When NbW2Mo [Fm-3m] is calculated with r2SCAN meta-GGA, the cell parameter a is 6.383 angstrom, the ρ is 14.21 g/cm³, the avg. NN distance rNN is 2.764 angstrom and the separation of the closest pair of atoms is 2.764 angstrom.
We ran r2SCAN meta-GGA on a neutral In-on-Mg antisite defect (site 1 of 2) in BaMg4In8 [C2/m] (26-atom cell) and found that its DOS near EF (about ±0.4 eV) is 0.369 states/eV per atom.
We ran OFR2 on Mn at the vanadium position in Cs2KVCl6 [Fm-3m] (1 in 4) and found that its degree of spin polarisation around EF is 100 %, its total magnetization of the cell is 9.998 Bohr magnetons and its largest local magnetic moment (spin contribution) is 4.024 Bohr magnetons.
We ran SevenNet-l3i5 (machine-learned potential) on Sc3Ag2Ga4 [C2/m] (remark: without LO-TO splitting) and found that its ω_max(Γ) is 222 cm-1.
We ran GGA-PBEsol on a neutral C vacancy in a sheet of NiCuC4N4 (20-atom cell) and found that its distance between the outermost atomic planes is 0.000 angstrom, its avg. 1NN radial relaxation around the defect (+ outward, − inward) is -0.769 angstrom and its largest host-atom relaxation distance is 0.928 angstrom.
When Hf3MnN [Cmcm] is calculated with r2SCAN meta-GGA, the DOS near EF (about ±0.2 eV) is 0.756 states/eV per atom.
We ran GFN1-xTB (tight binding) on Ge11Si [P1] and found that its theoretical energy separation between the highest filled and lowest empty states is 0.000 eV.
When the Pd8As2P (100) surface [C2/m] (13.5 Å film) is calculated with GGA-PBEsol, the DOS near EF (about ±0.2 eV) is 0.474 states/eV per atom.